Computed values

hydroxylated α-Al2O3(0001) (15.3 bridging OH/nm²), C atom (bonded to H and 2 C; one of 3 alike) of intact adsorbed In(acac)3, adsorption density 0.73 nm⁻² by r2SCAN on r2SCAN+rVV10 geometries -> Bader charge on C in the ground state 0.10 e, QTAIM charge of C in the presence of the core hole, including the hole's charge -1.26 e, number of electrons gained by the adsorbate on core-hole formation from Bader analysis, which overestimates the charge transfer 0.10, initial-state ΔBE(C 1s) range across like atoms (max − min) 0.07 eV
hydroxylated monoclinic HfO2(-111), with 2.3 terminal OH and 2.3 bridging OH per nm², C atom (in C12H29N3Ta; bonded to 3 H and C; one of 7 alike) of the adsorbed product of the step O-H* + Ta(NtBu)(NEt2)3 → O-Ta(NtBu)(NEt2)2* + HNEt2, coverage 0.76 per nm² by r2SCAN on r2SCAN+rVV10 geometries (remark: the product may have lower forms) -> Bader charge on C in the ground state -0.01 e, QTAIM charge of C in the presence of the core hole, including the hole's charge -1.10 e, number of electrons gained by the adsorbate on core-hole formation from Bader analysis, which overestimates the charge transfer 0.11, initial-state ΔBE(C 1s) range across like atoms (max − min) 0.59 eV
clean Ir(111), C atom (bonded to 3 H and N) of intact adsorbed HNEtMe, adsorption density 0.98 nm⁻² by r2SCAN on r2SCAN+rVV10 geometries -> Bader charge on C in the ground state 0.29 e, QTAIM charge of C in the presence of the core hole, including the hole's charge -0.81 e, number of electrons gained by the adsorbate on core-hole formation from Bader analysis, which overestimates the charge transfer 0.39
clean anatase TiO2(101) surface, C atom (in C4F6; bonded to F and 2 C; one of 2 alike) of reacted hexafluorobutadiene (rearranged), adsorption density 0.86 nm⁻² by r2SCAN on r2SCAN+rVV10 geometries (remark: other products may be lower) -> Bader charge on C in the ground state 0.69 e, QTAIM charge of C in the presence of the core hole, including the hole's charge -0.37 e, number of electrons gained by the adsorbate on core-hole formation from Bader analysis, which overestimates the charge transfer 0.08
OH/H-terminated Ge(100)-(2×1) (one of each per dimer, all OH on the same side of the dimer row), C atom (in C8H25HfN4; bonded to 3 H and N; C-N 1.48 Å; one of 4 alike) of reacted Hf(NMe2)4 (turned into C8H26HfN4O (with H2O from the slab, on Ge and O)), adsorption density 0.78 nm⁻² by r2SCAN on r2SCAN+rVV10 geometries (remark: other products may be lower) -> Bader charge on C in the ground state 0.29 e, QTAIM charge of C in the presence of the core hole, including the hole's charge -0.81 e, number of electrons gained by the adsorbate on core-hole formation from Bader analysis, which overestimates the charge transfer 0.20, initial-state ΔBE(C 1s) range across like atoms (max − min) 0.29 eV
amorphous SiO2 with 2.1 OSiMe3 and 2.1 OH per nm², C atom (in C4H8O; bonded to 2 H and 2 C; one of 2 alike) of reacted butanal (turned into C5H11O (with CH3 from the slab, on Si)), coverage 0.69 per nm² by r2SCAN on r2SCAN+rVV10 geometries (remark: one small patch, and a learned potential made the glass; the surface is metastable, as it has a lower form; other products may be lower) -> Bader charge on C in the ground state 0.00 e, QTAIM charge of C in the presence of the core hole, including the hole's charge -1.07 e, number of electrons gained by the adsorbate on core-hole formation from Bader analysis, which overestimates the charge transfer 0.23, initial-state ΔBE(C 1s) range across like atoms (max − min) 0.19 eV
clean (11-20) surface of the 4H polytype of SiC, C atom (in C2H5O; bonded to 3 H and C) of reacted EtOH (split into C2H5O (on Si) and H (on C)), adsorption density 0.93 nm⁻² by r2SCAN on r2SCAN+rVV10 geometries (remark: other products may be lower) -> Bader charge on C in the ground state 0.07 e, QTAIM charge of C in the presence of the core hole, including the hole's charge -1.08 e, number of electrons gained by the adsorbate on core-hole formation from Bader analysis, which overestimates the charge transfer 0.11
clean W(110), C atom (bonded to 2 H, C and I) of intact adsorbed EtI, adsorption density 0.88 nm⁻² by r2SCAN on r2SCAN+rVV10 geometries (remark: at best metastable, as a reacted form is lower) -> Bader charge on C in the ground state -0.17 e, QTAIM charge of C in the presence of the core hole, including the hole's charge -1.12 e, number of electrons gained by the adsorbate on core-hole formation from Bader analysis, which overestimates the charge transfer 0.90